formula & theory & remark & per-path rate constant for hopping in the lowest-barrier direction at 25 °C [s⁻¹] & per-path rate constant for hopping in the lowest-barrier direction at 100 °C [s⁻¹] & per-path rate constant for hopping in the lowest-barrier direction at 250 °C [s⁻¹] & per-path rate constant for hopping in the lowest-barrier direction at 400 °C [s⁻¹] \\
\hline
one Mo adatom on strained Ir(111) (ε_xx = ε_yy = +1.5%) & transition-state theory on RPBE with r2SCAN+rVV10's prefactor & not checked against measurements & 490 & 47000 & 8.6e+06 & 1.5e+08 \\